Task: estimate the r2SCAN result for ZrPd₃Au₂ in Cmmm (+1% biaxial strain parallel to (001)).
Answer: frequency of the lowest Γ-point optical mode (negative values denote imaginary frequencies) 75.81 1/cm

Q: What does HSE06 give for SrPbCu2P2 in P-3m1?
A: The frequency of the lowest Γ-point optical mode (negative values denote imaginary frequencies) is 53.46 1/cm.

Task: estimate the PBEsol result for V2Rh3 in Immm (at 8 GPa).
Answer: frequency of the lowest Γ-point optical mode (negative values denote imaginary frequencies) 99.07 1/cm

Task: estimate the PBEsol result for MnGaSi in I4/mmm (+2% biaxial strain parallel to (001)).
Answer: frequency of the lowest Γ-point optical mode (negative values denote imaginary frequencies) 79.62 1/cm

Task: estimate the PBEsol result for rhombohedral potassium metaniobate in R3m (+2% biaxial strain parallel to (11-20)).
Answer: frequency of the lowest Γ-point optical mode (negative values denote imaginary frequencies) 155.5 1/cm, mean clamped-ion dielectric constant 5.264 and long-wavelength refractive index n∞ averaged over polarisation directions 2.294
Experiment gives unstrained KNbO3 (Amm2) an electronic permittivity of 4.69 and a refractive index of 2.3.

Q: What does LDA give for KCu₃Se₂ in P-3m1 (remark: doubtful: it relaxed to a cell whose proportions differ from the given one's by over 8%)?
A: The frequency of the lowest Γ-point optical mode (negative values denote imaginary frequencies) is 56.99 1/cm.

Q: What does PBEsol give for beta-gallium sesquiselenide in Cc (-0.8% biaxial strain parallel to (001))?
A: The frequency of the lowest Γ-point optical mode (negative values denote imaginary frequencies) is 51.40 1/cm.

Task: estimate the GFN1-xTB (tight binding) result for Ge3C in P3m1.
Answer: frequency of the lowest Γ-point optical mode (negative values denote imaginary frequencies) 60.86 1/cm

Task: estimate the HSE06+D3(BJ) result for CN₆O in Pnma (at a pressure of 4 GPa).
Answer: frequency of the lowest Γ-point optical mode (negative values denote imaginary frequencies) 38.59 1/cm

Q: What does r2SCAN give for HgYOSe in C2 (remark: doubtful)?
A: The frequency of the lowest Γ-point optical mode (negative values denote imaginary frequencies) is 15.30 1/cm, the mean clamped-ion dielectric constant is 6.910 and the long-wavelength refractive index n∞ averaged over polarisation directions is 2.629.

Task: estimate the PBEsol result for CaCu₂P₄ in I4/mmm.
Answer: frequency of the lowest Γ-point optical mode (negative values denote imaginary frequencies) 67.34 1/cm

Task: estimate the PBEsol result for Ni5Al in Cmmm (-4.5% uniaxial strain along [001]).
Answer: frequency of the lowest Γ-point optical mode (negative values denote imaginary frequencies) 168.0 1/cm

Q: What does MACE-MPA-0 (machine-learned potential) give for LaPdGeP in P4/nmm?
A: The frequency of the lowest Γ-point optical mode (negative values denote imaginary frequencies) is 58.41 1/cm.

Task: estimate the PET-MAD-S 1.6 (machine-learned potential) result for A15 vanadium-gallium in Pm-3n (+1.5% biaxial strain parallel to (001)).
Answer: frequency of the lowest Γ-point optical mode (negative values denote imaginary frequencies) 96.88 1/cm

Task: estimate the PET-OMat-S (machine-learned potential) result for V₃W in Fm-3m.
Answer: frequency of the lowest Γ-point optical mode (negative values denote imaginary frequencies) 181.6 1/cm

Task: estimate the PET-OMAD-S (machine-learned potential) result for AlTaGe in P4/nmm.
Answer: frequency of the lowest Γ-point optical mode (negative values denote imaginary frequencies) 113.9 1/cm